r2SCAN run on PtSc₄Zn₃ (P4/mmm) finished: Fermi-level DOS including spin-orbit effects = 0.66 per eV per atom, cohesive energy including spin-orbit coupling = 3.84 eV per atom
r2SCAN+U run on Cr₃O₄ (I4₁/amd) finished: average volume per atom = 10.4 Å³ per atom
r2SCAN+U run on CaFe₂O₈P₂ (C2/c) finished: saturation magnetisation μ_0M_s = 0.29 T
r2SCAN run on Ag₅Au₁₂Ba₂ (R3̄m) finished: real relative permittivity (n² − k²) at 633 nm = -13, ε2 at 633 nm = 11